surface of dried amorphous SiO2, with exposed Si atoms under strain and 1.4 free OH per square nanometre, C atom (bonded to H, O and 2 C) of intact adsorbed AlMe2(OiPr), coverage 0.69 per nm²
functional: PBEsol ΔSCF on r2SCAN+rVV10 geometries
remark: its lab check passed, but had no case like this; one small patch, and a learned potential made the glass; the surface is metastable, as it has a lower form; at best metastable, as a reacted form is lower
C 1s core-level binding energy (CLBE, from the surface's pre-adsorption vacuum level, aligned to one measured peak): 292.73 eV

bare Ru(0001), C atom (bonded to 3 H and N; one of 6 alike) of intact adsorbed HfCp(NMe2)3, coverage 0.99 per nm²
functional: r2SCAN ΔSCF on r2SCAN+rVV10 geometries
remark: its lab check passed, but had no case like this
C 1s core-level binding energy relative to E_F (calibrated against one experimental peak): 285.61 eV

monoclinic HfO2(-111) hydroxylated to 2.3 bridged and 2.3 terminal OH groups/nm², C atom (bonded to 3 H and C; one of 4 alike) of intact adsorbed Hf(NEtMe)4, coverage 0.76 per nm²
functional: HSE06 ΔSCF on r2SCAN+rVV10 geometries
remark: its lab check passed, but had no case like this
C 1s core-level binding energy (CLBE, from the surface's pre-adsorption vacuum level, aligned to one measured peak): 289.65 eV